Computed values

crystal; case; theory; remark; energy as two hydroxyls less that as the whole molecule [eV]
one added water molecule (whole or as two hydroxyls) in amorphous In2O3; at a site beside a void where it rests at charge 0 as two hydroxyls, with O bonded to In at 2.20 Å, In at 2.23 Å, and O bonded to In at 2.20 Å, In at 2.35 Å, In at 2.42 Å; HISS; "a learned potential made the glass; not checked against measurements, and a related check on crystals missed; one site in one model"; -0.60